Simulation summary

monoclinic ScAl7N8 (space group Cm), Ru(Sc) defect, chemically ordered alloy | HSE06 | distance from the Ru atom to its nearest neighbour, N (charge 0) 1.99 Å | displacement of the Ru atom from the lattice site (charge 0) 0.17 Å | distance from the Ru atom to its nearest neighbour, N (charge -1) 2.06 Å | displacement of the Ru atom from the lattice site (charge -1) 0.24 Å | distance from the Ru atom to its nearest neighbour, N (charge -2) 2.13 Å | displacement of the Ru atom from the lattice site (charge -2) 0.34 Å